Within LDA on PBEsol geometries, Mo36Si54O10 in the amorphous state (liquid-quenched) (remark: its elements have begun to separate, so it may depend on the cell's size; a learned potential made the glass) is found to have a density of states at the Fermi level of 0.44 states/(eV atom).
Within r2SCAN on HSE06 geometries, gold on a lattice site in cubic diamond (C) (charge 0, spin 3/2, about Td symmetry, nucleus: C with 4 C at 1.52 to 1.54 Å, 5.07 Å from the atom with the most spin, mean of 12 alike) is found to have a net spin on the atom (in its Voronoi cell) of 0.008 electrons.
Within ωB97X-D3(BJ), the gas-phase abstraction Mo((CH3)3CN)2(N(CH3)2)2 + OH → Mo(CH3C(CH2)(CH3)N)((CH3)3CN)(N(CH3)2)2 + H2O is found to have a C-H distance (reacting bond in the first reactant) of 1.10 Å, a C-H Mayer bond order (reacting bond in the first reactant) of 0.97, a Hirshfeld charge on the Mo in the first reactant of 0.76 e and a Hirshfeld charge on the C at the reaction site in the first reactant of -0.12 e.
The gallium–carbon complex (Ga_Al–C_Al) in α-Al2O3 (charge 0, spin 1/2, about C1 symmetry, nucleus: O with 1 C at 1.39 Å and 3 Al at 1.97 to 2.18 Å, 1.39 Å from the atom with the most spin) was studied in PBEsol on HSE06 geometries (remark: this charge is never the stable one), where its isotropic ¹⁷O hyperfine coupling a equals -10.5 MHz, its axial ¹⁷O hyperfine coupling b (A∥ = a + 2b) equals -13.4 MHz, its quadrupole coupling eQVzz/h of ¹⁷O equals -8.54 MHz and its net spin on the atom (in its Voronoi cell) equals 0.074 electrons.